Computed values

DFT (PBE) run on CdZnO2 (R3m), (0001) plane strained biaxially by +2% finished: energy relative to the unstrained structure = 5.181 meV/atom, mean in-plane stress σ_∥ (positive = tensile) = 2.943 GPa
DFT (PBEsol) run on Al2PAs (R3m), +3.6% biaxial strain in (0001), no Poisson relaxation finished: energy relative to the unstrained structure = 31.26 meV/atom, mean in-plane stress σ_∥ (positive = tensile) = 6.002 GPa
PET-OMAD-S (machine-learned potential) run on rutile GeO2 (P42/mnm), -0.75% uniaxial strain along [001] finished: energy relative to the unstrained structure = 0.694 meV/atom, uniaxial stress (+ tensile, − compressive) = -3.156 GPa
r2SCAN meta-GGA run on Hf3TiAl2C2 (P3m1), +1.5% biaxial strain in (10-10), no Poisson relaxation (remark: doubtful) finished: energy relative to the unstrained structure = 7.796 meV/atom
DFT (PBE) run on Sc4AlN5 (I4/mmm), under uniaxial strain of +1% in the [100] direction finished: energy relative to the unstrained structure = 1.174 meV/atom, uniaxial stress (+ tensile, − compressive) = 3.662 GPa
DFT (PBEsol) run on ZrTi3O8 (P-4m2), under uniaxial strain of +0.75% in the [110] direction finished: energy relative to the unstrained structure = 0.297 meV/atom, uniaxial stress (+ tensile, − compressive) = 1.125 GPa
PET-MAD-S 1.6 (machine-learned potential) run on ScInN2 (R-3m), under uniaxial strain of +1.5% in the [0001] direction finished: energy relative to the unstrained structure = 2.782 meV/atom, uniaxial stress (+ tensile, − compressive) = 5.030 GPa
DFT (PBE) run on 14H-carborundum (P3m1), +3% biaxial strain in (0001), no Poisson relaxation (remark: doubtful) finished: energy relative to the unstrained structure = 30.86 meV/atom